Computed values

When LaYBi (P4/nmm) is calculated with GGA-PBEsol, the elastic constant C33 is 120.5 GPa, the elastic constant C44 is 22.45 GPa, the Poisson's ratio (Hill average) is 0.276, the longitudinal speed of sound in a polycrystal is 3.536 km/s, the transverse speed of sound in a polycrystal is 1.968 km/s and the elastic Debye temperature is 206.8 K.

When Ga3AlPSb3 (P3m1) is calculated with GGA-PBEsol, the elastic constant C33 is 125.2 GPa, the elastic constant C44 is 26.86 GPa, the Poisson's ratio (Hill average) is 0.262, the Vickers hardness (empirical estimate) is 4.998 GPa, the longitudinal speed of sound in a polycrystal is 4.535 km/s and the transverse speed of sound in a polycrystal is 2.576 km/s.

We ran GGA-PBEsol on Nb2Fe intermetallic (I4/mcm, tetragonal) and found that its elastic constant C33 is 308.2 GPa, its elastic constant C44 is 54.12 GPa, its Poisson's ratio (Hill average) is 0.377, its longitudinal speed of sound in a polycrystal is 5.721 km/s, its transverse speed of sound in a polycrystal is 2.539 km/s and its elastic Debye temperature is 344.4 K.

When Zr2VCo3 intermetallic (R-3m, rhombohedral) is calculated with GGA-PBEsol, the elastic constant C33 is 331.5 GPa, the elastic constant C44 is 55.50 GPa, the Poisson's ratio (Hill average) is 0.309, the longitudinal speed of sound in a polycrystal is 6.097 km/s, the transverse speed of sound in a polycrystal is 3.205 km/s and the elastic Debye temperature is 445.0 K.

We ran GGA-PBEsol on Sc2Zn3Al intermetallic (P6_3/mmc, hexagonal) and found that its elastic constant C33 is 179.9 GPa, its elastic constant C44 is 62.95 GPa, its Poisson's ratio (Hill average) is 0.227, its longitudinal speed of sound in a polycrystal is 5.784 km/s, its transverse speed of sound in a polycrystal is 3.438 km/s and its elastic Debye temperature is 445.1 K.

When Sc5SiSe4 (I4/m, tetragonal) is calculated with GGA-PBEsol, the elastic constant C33 is 219.5 GPa, the elastic constant C44 is 35.59 GPa, the Poisson's ratio (Hill average) is 0.254, the longitudinal speed of sound in a polycrystal is 5.703 km/s, the transverse speed of sound in a polycrystal is 3.274 km/s and the elastic Debye temperature is 400.9 K.

We ran GGA-PBEsol on ordered In0.5Ga0.5Bi (I-42d, tetragonal) and found that its elastic constant C33 is 53.18 GPa, its elastic constant C44 is 21.89 GPa, its Poisson's ratio (Hill average) is 0.310, its longitudinal speed of sound in a polycrystal is 2.909 km/s, its transverse speed of sound in a polycrystal is 1.526 km/s and its elastic Debye temperature is 155.8 K.

We ran GGA-PBEsol on Ti2NbZn3 intermetallic (P4/mmm, tetragonal) and found that its elastic constant C33 is 176.0 GPa, its elastic constant C44 is 114.2 GPa and its Poisson's ratio (Hill average) is 0.327.

We ran GGA-PBEsol on Hf2Nb2Zn intermetallic (I4/mmm, tetragonal) and found that its elastic constant C33 is 176.4 GPa, its elastic constant C44 is 60.33 GPa, its Poisson's ratio (Hill average) is 0.328, its longitudinal speed of sound in a polycrystal is 4.326 km/s, its transverse speed of sound in a polycrystal is 2.187 km/s and its elastic Debye temperature is 277.5 K.

We ran GGA-PBEsol on Co2WSi2 (cobalt tungsten silicide) (I4/mmm, tetragonal) and found that its elastic constant C33 is 390.9 GPa, its elastic constant C44 is 72.95 GPa, its Poisson's ratio (Hill average) is 0.337, its longitudinal speed of sound in a polycrystal is 6.070 km/s, its transverse speed of sound in a polycrystal is 3.007 km/s and its elastic Debye temperature is 437.9 K.

We ran GGA-PBEsol on Cd3Hg3SeTe5 (P3m1, trigonal) and found that its elastic constant C33 is 72.57 GPa, its elastic constant C44 is 11.17 GPa and its Poisson's ratio (Hill average) is 0.359.

We ran GGA-PBEsol on ordered Cd0.8Zn0.2Se0.4Te0.6 (R3m, rhombohedral) and found that its elastic constant C33 is 79.19 GPa, its elastic constant C44 is 13.22 GPa, its Poisson's ratio (Hill average) is 0.348, its longitudinal speed of sound in a polycrystal is 3.431 km/s, its transverse speed of sound in a polycrystal is 1.656 km/s and its elastic Debye temperature is 177.4 K.